Computed values

We ran r²SCAN+rVV10 on the (010) surface of GaAlBAs3 (space group Cm) (9.4 Å film) and found that its surface formation energy is 0.9 J m⁻².
When the (1 0 0) surface of LaAgCu (space group C2/m) (8.1 Å thick) is calculated with HSEsol (remark: doubtful: it includes the strain energy of another functional's geometry), the surface formation energy is 1.2 J m⁻².
We ran PET-OMat-S (machine-learned potential) on the (0 0 1) surface of LaAu$_4$ (space group I4/mmm) (4.8 Å thick) and found that its surface formation energy is 0.7 J m⁻².
We ran r2SCAN meta-GGA on the (10-10) surface of Mg$_3$La$_3$AuIn$_2$ (space group P-62m) (6.6 Å thick) and found that its surface formation energy is 1.1 J m⁻².
We ran MS0 on the (1 0 0) surface of YScInN$_3$ (space group P4/nmm) (9.9 Å thick) (remark: doubtful: it includes the strain energy of another functional's geometry) and found that its surface formation energy is 2.0 J m⁻².
When the (1 0 0) surface of Sc$_5$SiSe$_4$ (space group I4/m) (4.3 Å thick) is calculated with r2SCAN meta-GGA, the surface formation energy is 1.0 J m⁻².
When the (1 0 0) surface of Sr$_2$SnSb$_2$ (space group P4/mbm) (8.2 Å thick) is calculated with HSEsol+SOC (remark: doubtful: it includes the strain energy of another functional's geometry), the surface formation energy is 0.5 J m⁻².
When the (0 0 1) surface of CrRh$_2$ (space group I4/mmm) (11.0 Å thick) is calculated with r2SCAN meta-GGA, the surface formation energy is 2.1 J m⁻².